DFT results

Formula	System	Method	Remark	log10 of an upper bound on the rate constant in s⁻¹ at 300 °C, in 100 Pa of N2
gas-phase reaction CH3CH2CHCH2 → CH3CHCHCH2 + H	-	a collision-limit estimate on r2SCAN-D4//PBE0-D3(BJ) with Lindemann falloff	not checked against measurements	-12.2
gas-phase reaction AlH2(dmap) → AlH(dmap) + H	dmap: 1-dimethylamino-2-propoxide	a collision-limit estimate on r2SCAN-D4//PBE0-D3(BJ) with Lindemann falloff	not checked against measurements	-15.5
gas-phase reaction Al(acac)Cl2 → Al(CH3C(O)CHC(CH2)O)Cl2 + H	acac: acetylacetonate	a collision-limit estimate on ωB97M(2)//PBE0-D3(BJ) with Lindemann falloff	not checked against measurements	-19.3
gas-phase reaction Al(N(CH3)2)2(EtCp) → Al(N(CH3)2)(EtCp) + N(CH3)2	-	a collision-limit estimate on CCSD(T)//PBE0-D3(BJ) with Lindemann falloff	not checked against measurements	-12.0